Calculated properties

formula & space group & system & functional & result \\
\hline
CoNi3Si8 & I4/mmm & (102) surface, no spin & r2SCAN meta-GGA & surface energy per unit area 1.5 J m-2 \\
Sc6V21C26 & Fm-3m & - & r2SCAN meta-GGA & D$_{calc}$ 5.36 g/cm3; signed distance to the hull of all other phases (positive above) 99 meV/atom; atomisation energy per atom 6.58 eV/atom; density of states at the Fermi level 0.43 per eV per atom \\